Simulation summary

Q: What does r²SCAN on HSE06 geometries give for an O–Si defect pair (O<sub>i</sub>–Si<sub>N</sub>) in beta-trisilicon tetranitride (S = 1/2 center of charge 0 and roughly C1 symmetry, on the N site coordinated by 3 Si at 1.74 Å on average) (remark: this charge is never the stable one)?
A: The net spin on all the N atoms is 0.24 electrons, the net spin on all the O atoms is 0.05 electrons and the net spin on all the Si atoms is 0.71 electrons.

Q: What does r²SCAN on HSE06 geometries give for N on O's site in wurtzite ZnO [P63mc] (charge 0, spin 1/2, about Cs symmetry) (remark: its structure isn't quite that of the measured centre)?
A: The net spin on all the N atoms is 0.60 electrons, the net spin on all the O atoms is 0.23 electrons and the net spin on all the Zn atoms is 0.17 electrons.

Q: What does PBEsol on HSE06 geometries give for a vacancy of N next to a vacancy of Si in Si2N2O [Cmc21] (charge 0, spin 1/2, about C1 symmetry)?
A: The net spin on all the N atoms is 0.85 electrons, the net spin on all the O atoms is 0.13 electrons and the net spin on all the Si atoms is 0.01 electrons.

Q: What does PBEsol on HSE06 geometries give for N in an interstitial position (N<sub>i</sub>) in monoclinic zirconium(IV) oxide (spin-1/2 center with charge 0 and roughly C1 symmetry) (remark: this charge is never the stable one)?
A: The net spin on all the N atoms is 0.62 electrons, the net spin on all the O atoms is 0.37 electrons and the net spin on all the Zr atoms is 0.01 electrons.